Computed values

DD-PBE0 on HSE06 geometries gives a pair made of a Ti atom occupying a Ga lattice site and a vacant Ga site (TiGa–VGa) in beta-Ga$_{2}$O$_{3}$ (C2/m, monoclinic) (charge +1, spin 1/2, on the Ga site with 4 O at a mean 1.84 Å and the Ga site with 4 O at a mean 1.84 Å, about C2 symmetry, nucleus: Ga with 6 O at 1.92 to 2.10 Å, 1.99 Å from the atom with the most spin, mean of 4 alike) (remark: the ground state is unsure; may be spin-contaminated) a ⁶⁹Ga quadrupole coupling constant of 12.2 MHz and a spin-up minus spin-down electron count in the atom's Voronoi cell of -0.006 electrons.